Simulation summary

formula  space group  method  remark  formation energy [eV per atom]
BaSrPt2Ga2Sn4  Amm2  HSE06  -  -0.74
Hf2TiAl  Fm-3m, cubic  r²SCAN  doubtful  -0.19
ZrAuBr6  P-1, triclinic  rVV10  -  -1.14
Y2AgF8  C2/m, monoclinic  PET-MAD-S 1.6 (machine-learned potential)  -  -3.55
CdSbS2Br  C2/m  PBEsol  -  -0.59
Mg2Mn2Ti  I4/mmm  mBEEF  doubtful  -0.03
CdPb3SSeTe2  Cm, monoclinic  PET-MAD-S 1.6 (machine-learned potential)  -  -0.57
Ca3Ga2O6  I4/mmm, tetragonal  r²SCAN  -  -2.68